Simulation summary

Compound	System	Functional	Remark	Switching-induced shift of the electron injection barrier (P away from minus toward the electrode) [eV]
short-circuited Pd(111)/ZrO2(001)/Pd(111) capacitor with a polar Pca2_1 film	thickness 8 cation planes, fcc-Pd strained in plane to the ferroelectric, atomically sharp interfaces, monodomain, polarization with respect to the cubic fluorite phase	RPBE on r²SCAN+rVV10 geometries	the same calculation in r2SCAN+rVV10 missed its lab check; the electrode is strained by up to 5.9%; includes any change in the interface's bonding	-0.30